Within ωB97M-V//ωB97X-D3(BJ), gaseous Sn(OH)(iPr-amd) (name: (N,N'-diisopropylacetamidinato)(hydroxo)tin) is found to have an energy change of the cation on relaxation from the neutral geometry of -0.44 eV.